Formula & Symmetry & Theory & Calculated E_g,dir^TASK − E_g,fund^TASK [eV] \\
\hline
CuInTe2 & I-42d & TASK & 0.00 \\
Zr3SnO8 & P1 & TASK & 0.02 \\
SrYScTe₄ & No. 10 & TASK & 0.00 \\
wolframite-type ScNbO4 & P2/c & TASK & 0.06 \\
K2UO4 & I4/mmm & TASK & 0.05 \\
SrGa2O(BO3)2 & R-3c & TASK & 0.00 \\
MgAl2O4 spinel & Fd-3m & TASK & 0.01 \\
ZnAlAsSe & No. 160 & TASK & 0.00 \\